Simulation summary

tetragonal RhCu2In (P4/mmm) / r2SCAN / phonon contribution to the basal-plane electrical resistivity at 300 K 7.901 μΩ cm / phonon-induced electrical resistivity in the c direction at 300 K 14.97 μΩ cm / electron-phonon coupling constant λ 0.184 / electronic mean free path at T = 300 K 18.60 nm
hexagonal Hf4InB2P (P-6m2), keeping the Nb4InB2P lattice / PBEsol / phonon contribution to the basal-plane electrical resistivity at 300 K 19.53 μΩ cm / phonon-induced electrical resistivity in the c direction at 300 K 184.5 μΩ cm / electron-phonon coupling constant λ 0.416 / electronic mean free path at T = 300 K 6.822 nm
trigonal TaCo2P2 (P-3m1), keeping the ZrCo2P2 lattice / r2SCAN / phonon contribution to the basal-plane electrical resistivity at 300 K 33.64 μΩ cm / phonon-induced electrical resistivity in the c direction at 300 K 24.82 μΩ cm / electron-phonon coupling constant λ 0.407 / electronic mean free path at T = 300 K 4.898 nm
tetragonal Ta2NbSb (P42/mmc) / r2SCAN / phonon contribution to the basal-plane electrical resistivity at 300 K 61.74 μΩ cm / phonon-induced electrical resistivity in the c direction at 300 K 55.99 μΩ cm / electron-phonon coupling constant λ 0.329 / electronic mean free path at T = 300 K 5.745 nm
ZrNb3C2N2 (P3m1), on the lattice of TaNb3C2N2 / r2SCAN / phonon contribution to the basal-plane electrical resistivity at 300 K 49.97 μΩ cm / phonon-induced electrical resistivity in the c direction at 300 K 608.4 μΩ cm / electron-phonon coupling constant λ 0.890 / electronic mean free path at T = 300 K 2.126 nm
HfTiNbC3 (I4mm) / r2SCAN / phonon contribution to the basal-plane electrical resistivity at 300 K 23.11 μΩ cm / phonon-induced electrical resistivity in the c direction at 300 K 17.67 μΩ cm / electron-phonon coupling constant λ 0.503 / electronic mean free path at T = 300 K 6.733 nm
tetragonal PtLiZn (I4mm), keeping the PtAuZn lattice / r2SCAN / phonon contribution to the basal-plane electrical resistivity at 300 K 9.562 μΩ cm / phonon-induced electrical resistivity in the c direction at 300 K 19.07 μΩ cm / electron-phonon coupling constant λ 0.388 / electronic mean free path at T = 300 K 11.31 nm
CaN2 (I4/mmm) / r2SCAN / phonon contribution to the basal-plane electrical resistivity at 300 K 19.74 μΩ cm / phonon-induced electrical resistivity in the c direction at 300 K 10.86 μΩ cm / electron-phonon coupling constant λ 0.431 / electronic mean free path at T = 300 K 7.500 nm